{"compound": "α-quartz SiO2(10-10) with 7.6 × 10¹⁴ vicinal silanols cm⁻²", "system": "etch step (*O)SiF3 + H2O(g) → *OH + SiF3(OH)(g) (H2O breaking the last Si-O back bond; once the site has reacted with 2 HF), simulation cell of 1.31 nm²", "method": "HSE06-D3(BJ)//r²SCAN+rVV10", "remark": "r2SCAN+rVV10 missed its lab check on barriers", "activation energy Ea with respect to the adsorbed reactant state [eV]": 1.30, "transition-state energy minus the sum of the isolated reactant energies [eV]": 0.63, "backward barrier from the surface-bound products [eV]": 1.25}